Simulation summary

Calculations on CaTiPbO5 (space group No. 2) with LDA+U yield a hole mass (harmonic mean over directions) of 1.879 m_e.
Calculations on substitutional arsenic on the selenium site (As_Se) (next to 6 Pb) in Pb3Sn2S3Se2 (space group No. 8) (1 out of 6) with DFT (r2SCAN) yield a substitution energy of 1.51 eV.
Calculations on the BaTlAs (11-20) surface (space group No. 156) (9.2 Å thick film) with MGGAC yield an electron affinity of 2.53 eV.
With PET-OMat-S+D3(BJ) (machine-learned potential), we obtain for Ta substituting for Zr in Cs2ZrO3 (space group Cmcm) (1 in 6) a substitution energy of 0.93 eV.
Calculations on Hg2Zn3Cd5S4Se6 (space group No. 8) with Stillinger-Weber (force field) yield a volume of 25.0 Å³ per atom.
Calculations on the Hf2Ru (101) surface (space group No. 123) (12.3 Å thick film) with HSEsol yield a work function of 3.84 eV.
With r2SCAN+rVV10, we obtain for the (110) face of ZnO (zinc oxide) (space group No. 108) (9.0 Å thick film) an electron affinity of 4.41 eV. In experiments on ZnO (P63mc), the electron affinity is 4.3 eV (n-type).
With MACE-MPA-0 (machine-learned potential), we obtain for the (11-20) surface of Cr2RhN (space group R3m) (4.0 Å film) a surface energy of 2.24 J/m².
With hybrid DFT (HSE06), we obtain for the (010) surface of PbCd2ZnSe4 (space group Cm) (4.2 Å film) a mean distance to the nearest neighbour of 2.511 Å, a distance between the film's outermost nuclei of 3.372 Å and a shortest distance between two atoms of 2.372 Å.
With hybrid DFT (HSE06), we obtain for Pd substituting for Ni (site 2 of 2) in TiNi3Si8 (space group R-3m) (1 in 12) a substitution energy of 0.66 eV.
Calculations on a neutral gallium-on-lanthanum antisite (Ga_La) in LaCoGa6 (space group No. 123) (32-atom supercell) with hybrid DFT (HSE06) yield a density of states within about 0.4 eV of the Fermi level of 0.317 states/eV per atom.
Calculations on CaTi2N3 (space group No. 71) with DFT (PBEsol) yield a formation energy of -1.67 eV per atom.
With hybrid DFT (HSE06), we obtain for substitutional tellurium on the arsenic site (Te_As) in Be2Si2P3As (space group No. 5) (1 out of 6) a calculated widest gap near the Fermi level of 1.509 eV and a calculated gap between filled and empty levels of 0.000 eV.
Calculations on VO2 (vanadium dioxide) (space group No. 87) with SOGGA yield a net magnetic moment of 0.33 μB per atom.
With DFT (PBEsol), we obtain for the Ti2PdNi2 (100) surface (space group No. 127) (10.1 Å thick film) a work function of 4.00 eV.
Calculations on substitutional tellurium on the selenium site (Te_Se) in Sc4As3Se (space group No. 65) (1 out of 4) with DFT (r2SCAN) yield a density of states within about 0.4 eV of the Fermi level of 0.269 states/eV per atom.